Simulation summary

LuAuSi (P6̄m2) (element: Au) was studied in PBEsol, harmonic, where its root-mean-square displacement of Au along one axis at 298 K by PBEsol equals 0.078 Å.
TaAu₂ (P6/mmm) (element: Au) was studied in PBEsol, harmonic, where its root-mean-square displacement of Au along one axis at 298 K by PBEsol equals 0.072 Å.
ScAuGe (F4̄3m) (element: Au) was studied in PBEsol, harmonic, where its root-mean-square displacement of Au along one axis at 298 K by PBEsol equals 0.082 Å.
ThAu₂Be₂ (I4/mmm) (element: Au) was studied in PBEsol, harmonic, where its root-mean-square displacement of Au along one axis at 298 K by PBEsol equals 0.099 Å.
Within PBEsol, harmonic, SrAu₂Si₂ (I4/mmm) (element: Au) is found to have a root-mean-square displacement of Au along one axis at 298 K by PBEsol of 0.104 Å.
Within PBEsol, harmonic, HfAu₃ (Pmmn) (element: Au) is found to have a root-mean-square displacement of Au along one axis at 298 K by PBEsol of 0.079 Å.
HfAuAl (P6̄2m) (element: Au) was studied in PBEsol, harmonic, where its root-mean-square displacement of Au along one axis at 298 K by PBEsol equals 0.071 Å.
Within PBEsol, harmonic, Sc₂AuSi₂ (I4/mmm) (element: Au) is found to have a root-mean-square displacement of Au along one axis at 298 K by PBEsol of 0.114 Å.